A Si vacancy (charge -3; spin moment 1 μB; 6.8 Å into the 4H-SiC from the interface; nearest its centre are C at 2.0 Å, C at 2.1 Å and C at 2.1 Å) in a stack of SiO2/4H-SiC(11-20) interface was studied in PBEsol on HSE06 geometries (remark: atoms' shifts narrowly missed their lab check; one small model of the interface), where its initial-state Si 2p binding-energy shift caused by the defect (one atom 3.0 Å from the defect's centre, the highest in value of 3 sorts there) equals -1.38 eV, its initial-state Si 2p binding-energy shift caused by the defect (one atom 3.1 Å from the defect's centre, the lower in value of 2 sorts there) equals -1.51 eV, its initial-state Si 2p binding-energy shift caused by the defect (mean over 3 atoms 3.1 Å from the defect's centre, the higher in value of 2 sorts there) equals -1.20 eV and its initial-state C 1s binding-energy shift caused by the defect (one atom 3.2 Å from the defect's centre) equals -1.25 eV.
carborundum in P63mc (6H, uniaxial tensile stress along [10-10]) was studied in DFT-r2SCAN, where its volume change (at 1% tensile strain) equals 0.7 %, its volume change (at 2.5% tensile strain) equals 1.9 %, its volume change (at 5% tensile strain) equals 3.8 %, its volume change (at 7.5% tensile strain) equals 5.8 %, its volume change (at 10% tensile strain) equals 7.8 % and its volume change (at 12.5% tensile strain) equals 10.0 %.
Within ωB97M-V/SMD//B3LYP-D4, Si–Si bond oxidation by H2O2 in water (Si(OH)3-Si(SiH3)(GeH3)2 cluster model of SiGe) (with 3 extra water molecules treated explicitly, 1 mol L⁻¹ etchant, oxidation via a multistep mechanism) (remark: this method missed its lab check; the change with temperature is unreliable) is found to have a Gibbs energy barrier at 80 °C (largest rise from the reactants or any minimum reached first) of 107.6 kJ/mol and a log10 of the Eyring rate per bond in s⁻¹ (80 °C, 1 mol/L of etchant) of -3.0.
Within one-shot HSE06 on r2SCAN+rVV10 orbitals and geometries, a substrate-free (100) film of beta-Ga2O3 (C2/m) made up of 6 cationic layers (p(2×1), bare surfaces, 1 In_Ga per 35 Å² cell in the top cation layer, hkl on a = 12.2, b = 3.0, c = 5.8 Å) (remark: not checked against measurements; the k-mesh can miss a band edge) is found to have an ionisation energy (face near the dopants) of 7.67 eV, an ionisation energy (far face) of 7.94 eV, an electron affinity (face near the dopants) of 3.87 eV, an electron affinity (far face) of 4.14 eV and a theoretical band gap (counting any surface states) of 3.8 eV.
Within optB86b-vdW on r2SCAN geometries, Na on Ti's site in Ti2AlN in P63/mmc (remark: not checked against measurements) is found to have a solution energy (against bulk Na and bulk Ti) of 3.40 eV.
Cu on Zn's site next to interstitial Li in wurtzite ZnO in P63mc (charge +1, spin 1/2, about C1 symmetry, nucleus: Zn with 4 O at 1.90 to 2.03 Å and 1 Li at 2.42 Å, 3.49 Å from the atom with the most spin) was studied in DFT-HSE06 (remark: the isotropic part lacks core polarization), where its isotropic ⁶⁷Zn hyperfine coupling a equals -2.10 MHz and its axial ⁶⁷Zn hyperfine coupling b (A∥ = a + 2b) equals -0.15 MHz.
Within HSE06 on r2SCAN geometries, a Zn atom (bonded to 4 O; 2.24 Å from the defect) at interstitial H (charge -1; as a hydroxyl; nearest metals Zn at 2.2 Å, In at 2.3 Å, In at 2.6 Å, In at 2.8 Å and In at 3.4 Å) in amorphous indium zinc oxide with an atomic In:Zn ratio of 5:1 (remark: such values missed their lab check; a learned potential made the glass; it may ionize in a larger cell; metals trap two of the electrons, and in HSE06 such forms are almost never as stable as charge +1) is found to have a quadrupole coupling C_Q of ⁶⁷Zn of -21.9 MHz.
Within ωB97M-V/SMD//B3LYP-D4 with no outer waters and a literature proton hydration energy, the aqueous-phase deprotonation step [Pd(SO4)(H2O)3] → [Pd(SO4)(OH)(H2O)2]⁻ + H⁺ (ligand, in any protonation state: sulfate) (remark: this method missed its lab check; the method's mean absolute error on like measurements is 4.1 log units) is found to have a pKa at 25 °C of 2.2 and a standard Gibbs energy of reaction at 25 °C of 12.7 kJ/mol.